Calculations on anatase-type TiO$_2$ doped with 1 Ti-site Mg and 2 O-site F per 16 formula units (lowest arrangement found, stress-free, space group C2, the ideal anatase cell's axes a ≤ b, single domain at 0 K and fixed strain) with DFT (PBEsol) (remark: the same calculation in r2SCAN+rVV10 missed its lab check) yield a Tr(ε$_{static}$)/3 of 51.9, an ε$_s$ along a of 65.1, an ε$_b$(0) of 65.1 and a static dielectric constant along c of 25.5.

With r²SCAN+rVV10, we obtain for 12.5 cat.% Y-doped monoclinic (P21/c) ZrO$_2$ with charge-compensating vacancies on 3.12% of the oxygen sites and the dopants filling consecutive cation planes perpendicular to the c axis of the polar phase (stress-free, Zr28Y4O62 cell) a mean strain-clamped static permittivity, electronic plus ionic of 18.8, a one third of the trace of the optical dielectric tensor of 4.69, a lowest principal low-frequency permittivity at constant strain, electronic plus ionic of 16.0, an intermediate principal static dielectric constant (strain-clamped) of 19.5 and a highest principal static relative permittivity at constant strain of 21.0.

With HSE06 hybrid DFT, we obtain for Hf$_{0.5}$Zr$_{0.5}$O$_2$ (polar orthorhombic, No. 29) doped with Sc and Nb on 12.5% and 12.5% of the cation sites respectively (stress-free, one quasi-random Hf12Zr12Sc4Nb4O64 cell) a mean strain-clamped static permittivity, electronic plus ionic of 24.8, an ε$_{11}$^S (static, a = long axis) of 21.2, a strain-clamped static dielectric constant ε$_{bb}$ of 26.8 and a static relative permittivity ε$_r$ along the polar c-axis at constant strain of 26.4.

Calculations on polar orthorhombic (Pca21) Hf0.5Zr0.5O2 with Y on 12.5% of the cation sites, Ge on 6.25% of the cation sites and compensating vacancies on 3.12% of the O sites (stress-free, one quasi-random Hf13Zr13Y4Ge2O62 cell) with r²SCAN+rVV10 yield a mean strain-clamped static permittivity, electronic plus ionic of 24.5, an ε$_{11}$^S (static, a = long axis) of 20.0, a strain-clamped static dielectric constant ε$_{bb}$ of 24.2 and a static relative permittivity ε$_r$ along the polar c-axis at constant strain of 29.3.

With DFT (PBEsol), we obtain for tetragonal P42/nmc Hf$_{0.25}$Zr$_{0.75}$O$_2$ with Ce substituting 3.12% of the cations (stress-free, one quasi-random Zr24Hf7CeO64 cell) (remark: the same calculation in r2SCAN+rVV10 missed its lab check) a mean strain-clamped static permittivity, electronic plus ionic of 55.5, a lowest principal low-frequency permittivity at constant strain, electronic plus ionic of 20.0, an intermediate principal static dielectric constant (strain-clamped) of 71.5 and a highest principal static relative permittivity at constant strain of 75.0.

Calculations on monoclinic (P21/c) ZrO2 with Zn on 3.12% of the cation sites and compensating vacancies on 1.56% of the O sites (stress-free, one quasi-random Zr31ZnO63 cell) with DFT (PBEsol) yield a mean strain-clamped static permittivity, electronic plus ionic of 20.5, a lowest principal low-frequency permittivity at constant strain, electronic plus ionic of 17.0, an intermediate principal static dielectric constant (strain-clamped) of 21.4 and a highest principal static relative permittivity at constant strain of 23.0.

Calculations on monoclinic P21/c ZrO$_2$ with 6.25% cation-site Ga doping and 1.56% of O sites vacant for charge compensation (stress-free, one quasi-random Zr30Ga2O63 cell) with r2SCAN meta-GGA yield a mean strain-clamped static permittivity, electronic plus ionic of 19.7, a lowest principal low-frequency permittivity at constant strain, electronic plus ionic of 16.6, an intermediate principal static dielectric constant (strain-clamped) of 20.3 and a highest principal static relative permittivity at constant strain of 22.1.

Calculations on rutile-type TiO$_2$ with 1 Hf substituted for Ti per 8 formula units (stress-free, space group C2/m, the ideal rutile cell's axes a ≤ b, single domain at 0 K and fixed strain) with DFT-LDA (remark: the same calculation in r2SCAN+rVV10 missed its lab check; undoped rutile TiO2 comes out much too soft) yield a Tr(ε$_{static}$)/3 of 188, an ε$_s$ along a of 170, an ε$_b$(0) of 170 and a static dielectric constant along c of 223.

Calculations on m-phase ZrO$_2$ (P21/c) containing magnesium at 3.12% and tantalum at 6.25% of all cations (stress-free, one quasi-random Zr29Ta2MgO64 cell) with DFT (PBEsol) yield a mean strain-clamped static permittivity, electronic plus ionic of 21.0, a lowest principal low-frequency permittivity at constant strain, electronic plus ionic of 17.1, an intermediate principal static dielectric constant (strain-clamped) of 21.9 and a highest principal static relative permittivity at constant strain of 23.9.

With DFT (PBEsol), we obtain for anatase-type TiO$_2$ doped with 1 Ti-site Nd and 1 O-site F per 8 formula units (lowest arrangement found, stress-free, space group Cm, the ideal anatase cell's axes a ≤ b, single domain at 0 K and fixed strain) (remark: the same calculation in r2SCAN+rVV10 missed its lab check; a very soft mode makes the permittivity uncertain along one axis; functionals disagree over twofold along one direction; the cell is polar, so this may be a frozen ferroelectric's response) a Tr(ε$_{static}$)/3 of 185, an ε$_s$ along a of 39.7, an ε$_b$(0) of 488 and a static dielectric constant along c of 26.4.

Calculations on the perovskite modification of CaZrO$_3$ ((110) film at +2% biaxial strain, space group Pnma, pseudocubic axes a ≤ b, single domain at 0 K and fixed strain) with DFT-LDA (remark: not checked against measurements) yield a Tr(ε$_{static}$)/3 of 47.6, a total (electronic + ionic) out-of-plane dielectric constant of 29.5, an ε$_s$ along a of 28.8, an ε$_b$(0) of 28.8 and a static dielectric constant along c of 85.1.

Calculations on anatase-type TiO$_2$ doped with 2 Ti-site Sc and 2 O-site Cl per 8 formula units (lowest arrangement found, stress-free, space group P1, the ideal anatase cell's axes a ≤ b, single domain at 0 K and fixed strain) with r²SCAN+rVV10 with PBEsol's Born charges and ε∞ (remark: this method missed its lab check) yield a Tr(ε$_{static}$)/3 of 27.5, an ε$_s$ along a of 35.5, an ε$_b$(0) of 37.0 and a static dielectric constant along c of 10.0.